DFT results

Crystal  Symmetry  Case  Functional  Remark  Result
HfO2  Pca21  C on O's site next to Sc on Hf's site, charge +2, at a 3-fold site of O, C1 symmetry, local vibrational mode: the 2nd highest of 2, an asymmetric O-C-O stretch  r2SCAN  its lab check passed, but had no case like this  ¹²C→¹³C isotope shift of the harmonic frequency for the defect's C atom -20.3 cm⁻¹
Al1 N1  -  Ca_Al–B_Al center, charge -1, Cs symmetry, local vibrational mode: the highest of 3, mainly a stretch of N-B  r2SCAN  -  change in harmonic wavenumber when the defect's boron-11 atom is replaced by boron-10 33.0 cm⁻¹; change in harmonic vibrational frequency upon ¹⁵N labeling of one ¹⁴N located 1.45 Å from the B of the defect -12.4 cm⁻¹
2H-WS2  -  Vac_S–N_S center, 2H polytype, at the measured lattice, charge +1, C3v symmetry, local vibrational mode: the highest of 2, 2-fold degenerate  r2SCAN  -  ν_harm(¹⁵N) − ν_harm(¹⁴N) for isotopic substitution of the defect N -24.1 cm⁻¹
As1 Ga1  -  Sn_Ga–Si_As center, charge 0, C3v symmetry, local vibrational mode: the 2nd highest of 2, mainly a stretch of Sn-Si  r2SCAN  -  harmonic vibrational frequency shift on substituting ³⁰Si for the defect's ²⁸Si -10.3 cm⁻¹
rutile GeO2  No. 136  H_i–N_O center, charge +1, Cs symmetry, local vibrational mode: the 2nd highest of 3, a bend or wag of H across its bond to O  r2SCAN  -  H→D isotope shift of the defect's harmonic vibrational frequency -349.7 cm⁻¹; harmonic H/D frequency ratio with the defect's H replaced by D 1.376; Δω_harm (¹⁶O → ¹⁸O at an O site 0.99 Å from the defect H) -1.6 cm⁻¹
Hf1 O4 Zr1  No. 7  Si_Hf–Al_Hf center, polar orthorhombic phase, Hf and Zr in alternate (001) planes, charge -1, C1 symmetry, local vibrational mode: the 2nd highest of 3, mainly a stretch of O-Si  r2SCAN  its lab check passed, but had no case like this  harmonic vibrational frequency shift on substituting ³⁰Si for the defect's ²⁸Si -4.8 cm⁻¹; Δω_harm (¹⁶O → ¹⁸O at an O site 1.65 Å from the defect Si) -27.6 cm⁻¹
Mg1 O1  -  H_i–Al_Mg center, charge 0, Cs symmetry, local vibrational mode: the highest of 4  r2SCAN  -  H→D isotope shift of the defect's harmonic vibrational frequency -524.5 cm⁻¹; harmonic H/D frequency ratio with the defect's H replaced by D 1.395
Ge  -  Li_i–Al_Ge center, at the measured lattice, charge 0, C3v symmetry, local vibrational mode: the 4th highest of 4, shared by the defect's Al and Li  r2SCAN  -  harmonic frequency shift on replacing the defect's ⁷Li with ⁶Li 14.9 cm⁻¹